Calculated properties

Within r²SCAN, RhK₂F₆ (No. 164) is found to have a mean vibrational wavenumber of the K sublattice of 113 1/cm, a mean vibrational wavenumber of the Rh sublattice of 273 1/cm and a mean vibrational wavenumber of the F sublattice of 277 1/cm.

Fe₂GdBaO₅ (No. 51) was studied in r2SCAN+U, where its heat of formation equals -2.58 eV/atom.

Within r²SCAN, Al₃Ga₂Ba₃ (No. 194) is found to have a Δ_SC of 0.29 meV, a relative variation of the superconducting energy gap Δ of 22 %, a London magnetic penetration depth of 93 nm, a coherence length of 180 nm, an electronic specific heat coefficient γ including electron-phonon enhancement of 15 mJ/(K² mol of formula units) and a density of states at the Fermi level for both spins of 0.49 per eV per atom.

Within r2SCAN+U and HSE06, TiCrF₅ (No. 12) (remark: has imaginary modes) is found to have an optical permittivity ε_opt of 2.29, an ionic dielectric constant ε_ion of 3.18, an index of refraction (n) of 1.51, an optical anisotropy Δn of 0.052, a sub-bandgap reflectance of 0.042 and an electronic polarizability volume of 7.25 Å³ per formula unit.